Within HSE06 hybrid DFT, neutral O_i in Lu2O2S (#164) (pure-element reservoirs, 30-atom supercell) is found to have a defect formation enthalpy ΔHf of 0.03 eV.

Neutral Zr_Ta in ZrTaIr2 (#123) (pure-element reservoirs, 32-atom supercell) was studied in DFT (PBEsol), where its defect formation enthalpy ΔHf equals -0.14 eV.

Within r2SCAN meta-GGA, a neutral Cd vacancy (site 2 of 3) in Mg3Cd4ZnO8 (Pmm2) (32-atom cell, from the pure elements) is found to have a defect formation enthalpy ΔHf of 3.89 eV.

Neutral V_Sb (next to 1 Se and 5 Te) in Sb2SeTe2 (#2) (pure-element reservoirs, 30-atom supercell) was studied in rVV10, where its defect formation enthalpy ΔHf equals 1.61 eV.

A neutral Cu-on-Si antisite (site 1 of 2) in CuGaSi2O6 (R3) (40-atom cell, from the pure elements) was studied in DFT (PBEsol), where its defect formation enthalpy ΔHf equals 4.77 eV.

Within r2SCAN+rVV10, neutral V_Ni in CeNiB4 (#139) (pure-element reservoirs, 24-atom supercell) is found to have a defect formation enthalpy ΔHf of 2.50 eV.

Neutral In_i in Y4InSnC2 (#187) (pure-element reservoirs, 32-atom supercell) was studied in r2SCAN meta-GGA (remark: doubtful: a reported test of magnetic order or of stability may not show what is said of it), where its defect formation enthalpy ΔHf equals -0.77 eV.

Neutral V_Te (site 2 of 2) in Y4AsTe3 (#65) (pure-element reservoirs, 32-atom supercell) was studied in HSE06 hybrid DFT (remark: doubtful: it includes the strain energy of another functional's geometry), where its defect formation enthalpy ΔHf equals 3.83 eV.

Neutral V_Hf in ScHfPt6 (#123) (pure-element reservoirs, 32-atom supercell) was studied in DFT (PBEsol), where its defect formation enthalpy ΔHf equals 5.51 eV.

Within r2SCAN meta-GGA, a neutral C vacancy (next to 5 Ti and 1 V) in Ti5VC3N3 (Pm) (24-atom cell, from the pure elements) is found to have a defect formation enthalpy ΔHf of 1.18 eV.

Neutral Vac_Zr (site 1 of 4) in Zr4VCN4 (#1) (pure-element reservoirs, 30-atom supercell) was studied in r2SCAN+D3(BJ)-ATM+SOC (remark: doubtful: it includes the strain energy of another functional's geometry), where its defect formation enthalpy ΔHf equals 3.29 eV.

A neutral Sb-on-Sn antisite in Sr3Sn4Sb (I4/mcm) (32-atom cell, from the pure elements) was studied in HSE06 hybrid DFT (remark: doubtful: it includes the strain energy of another functional's geometry), where its defect formation enthalpy ΔHf equals -0.48 eV.